{"formula": "trigonal YHfCu2Sn2", "sg": "P-3m1, no. 164", "case": "119Sn Mössbauer spectrum", "xc": "r2SCAN meta-GGA", "isomeric shift of Sn referred to CaSnO3 or SnO2 [mm/s]": 1.61, "Sn Mössbauer ΔE_Q [mm/s]": -0.23, "main component V_zz of the EFG tensor at Sn [×10²¹ V/m²]": 2.72, "η_Q(Sn)": 0.00}